With HISS, we obtain for a normal near-interface Si-Si bond with H introduced at the site in model 3 of the SiO$_2$/Si(001) stack (z = 1.6 Å into Si, with z = 0 at interface 1) (remark: one site in one model; the defect moves or rebonds away from this site; not checked against measurements) a binding energy (positive if bound) relative to a free H atom (charge +1 before and after) of 3.18 eV and a binding energy (positive if bound) relative to a free H atom (Fermi level at the VBM of Si) of 2.31 eV.